Simulation summary

- BiSbSeTe2 (#166): r2SCAN+D3(BJ) average electron effective mass 0.10 m_0